formula	symmetry	theory	result
rhombohedral Cs₅AgAs₂	R-3m	r²SCAN+rVV10 shifted to the HSE06 gap	theoretical onset above band gap 0.42 eV; onset of direct absorption at 10 per μm 2.25 eV; direct absorption at 589 nm 8.0 per μm; efficiency of an ideal solar cell 0.5 μm thick by direct absorption 17.6 %
tetragonal NbVPd₂	P4/mmm	r2SCAN	interband ε2 (3 eV) 17; interband ε2 (5 eV) 10
Sr2AcUO6	P21/c	r²SCAN+U shifted to the HSE06 gap	onset of direct absorption at 1 per μm 5.56 eV; theoretical onset above band gap 1.60 eV; onset of direct absorption at 10 per μm 5.74 eV; direct absorption at 589 nm 0.00 per μm; efficiency of an ideal solar cell 0.5 μm thick by direct absorption 0.0 %
ThGeSe	I4/mmm	r2SCAN	states at the Fermi level 0.16 per eV per atom
Ga3Ge	I4/mmm	r2SCAN	unscreened plasma energy of free electrons 11.29 eV; least unscreened plasma energy over polarisations 11.20 eV; lowest plasmon 14.28 eV; plasmonic quality −ε1/ε2 at 633 nm 1.4; sunlight absorbed by an opaque piece 11 %; daylight through a 10 nm film 7 %
La3PuS4	C2/m	r2SCAN	states at the Fermi level 0.58 per eV per atom
tetragonal EuPdGe₃	I4mm	r2SCAN	mean Bader basin volume (Eu) 20.0 Å³; mean Bader basin volume (Pd) 20.9 Å³; mean Bader basin volume (Ge) 19.9 Å³
Co2As	Amm2	r2SCAN	electrons per atom (filled shells, Co 3d) 7.9; band centre from the Fermi level (filled shells, Co 3d) -2.11 eV; electrons per atom (filled shells, As 4s) 1.6; band centre from the Fermi level (filled shells, As 4s) -12.81 eV; electrons per atom (filled shells, As 4p) 3.8; band centre from the Fermi level (filled shells, As 4p) -5.32 eV
Er2CrS4	Pca21	r2SCAN	electron mass (along b) 0.34 m_e; electron mass (along a) 1.1 m_e; electron mass (along c) 1.2 m_e
RhPdIn2	P4/mmm	r2SCAN	shear modulus 32.3 GPa; Young's modulus 90.6 GPa; Poisson ratio 0.40; density 10.7 g/cm³; hydrostatic bulk modulus 151 GPa; universal anisotropy index 6.1
monoclinic C₇H₅ONS	P2₁	r²SCAN+rVV10	mean electron effective mass 5.30 electron masses
monoclinic PtAg₂Zn₆	C2/c	r2SCAN	mean Bader charge (Pt) -1.04 e; mean Bader charge (Ag) -0.32 e; mean Bader charge (Zn) 0.28 e
RaYCuSe3	Cmcm	r²SCAN+rVV10	mean electron effective mass 0.54 electron masses
tetragonal FeVAsO₆	P4₂nm	r²SCAN+U	nearest neighbours (As–O) 1.83 Å; nearest neighbours (V–O) 1.91 Å; nearest neighbours (Fe–O) 1.97 Å
rhombohedral Ba₂Pd₅Au₁₂	R-3m	r2SCAN	states at Fermi level with spin-orbit coupling 0.29 per eV per atom
monoclinic Y₆BiSb₂Se₃	C2/m	r²SCAN+rVV10	electrons per atom (filled shells, Y 4d) 2.1; electrons per atom (filled shells, Bi 6s) 1.6; band centre from the Fermi level (filled shells, Bi 6s) -11.49 eV; electrons per atom (filled shells, Bi 6p) 3.8; band centre from the Fermi level (filled shells, Bi 6p) -2.81 eV; electrons per atom (filled shells, Sb 5s) 1.5
tetragonal ScHfGa₂	P4/mmm	r2SCAN	magnetisation 0.065 T; spin polarisation at Fermi level 26 %
orthorhombic Cs₄Cl₃F	Cmmm	r²SCAN+rVV10	field gradient Vzz (F) -0.35 ×10²¹ V/m²; field gradient's asymmetry (F) 0.97
trigonal Bi₂Sn₂Te₅	P-3m1	r²SCAN+rVV10	mean Bader basin volume (Bi) 27.7 Å³; mean Bader basin volume (Sn) 25.5 Å³; mean Bader basin volume (Te) 39.1 Å³
AcSbOSe2	P4/nmm	r²SCAN+rVV10	formation energy -1.86 eV per atom
hexagonal BaAlSn	P-6m2	r2SCAN	colour CIELAB (L*) 71; colour CIELAB (a*) 0.00; colour CIELAB (b*) 8; colour CIELAB (C*) 8
trigonal CaRhTeO₆	P312	r2SCAN	gap slope with pressure -11.5 meV/GPa; theoretical gap slope with log volume 1.15 eV; theoretical least direct gap slope with log volume 0.84 eV; log moment slope with log volume 0.09; hydrostatic bulk modulus 100 GPa
orthorhombic RbZnAlAs₂	Cmme	r²SCAN+rVV10	quadrupole coupling size (Zn) 53.3 MHz; highest NQR line (Zn) 16.0 MHz; field gradient Vzz (Al) 0.74 ×10²¹ V/m²; field gradient's asymmetry (Al) 0.55; quadrupole coupling size (Al) 2.64 MHz; highest NQR line (Al) 0.751 MHz
tetragonal CaMnFeGe₂	I-4m2	r2SCAN	states at the Fermi level 0.24 per eV per atom